Compound	System	Functional	Remark	C_Q(⁶⁷Zn) [MHz]	EFG asymmetry parameter η
a-InGaZnO₄ model prepared by cooling at 270 K/ps	Zn atom (neighbours O at 1.93, 2.03 and 2.06 Å; H at 1.72 Å; nearest metal Ga at 2.78 Å; 1.72 Å from the defect) at an O vacancy holding one H (charge -1; as H on metal; the missing O was bonded to 2 In and 2 Zn; nearest metals Zn at 1.9 Å, In at 2.0 Å, In at 2.5 Å, Zn at 2.8 Å and In at 3.5 Å)	r²SCAN	such values missed their lab check; a learned potential made the glass; metals trap two of the electrons, and in HSE06 such forms are almost never as stable as charge +1; includes a lasting rearrangement of the glass	-19.6	0.73